low-density a-InGaZnO$_4$ model with ρ = 4.75 g·cm⁻³, O atom (neighbours Ga at 1.81 Å (which has 3 O), Zn at 1.91 Å (4 O), In at 2.08 Å (5 O); 3.01 Å from the defect) at an O vacancy (charge +1; the missing O was bonded to 1 In and 2 Ga; nearest metals In at 1.8 Å, Ga at 1.8 Å, Ga at 2.8 Å, Ga at 3.2 Å and Zn at 3.6 Å) | LAK on r2SCAN geometries (remark: a learned potential made the glass; this form is never the stable one in HSE06) | N$_s$↑ − N$_s$↓ in the atom's PAW sphere: 0.005 electrons | p contribution to the atom's net spin in its projector augmented-wave (PAW) sphere: 0.053 electrons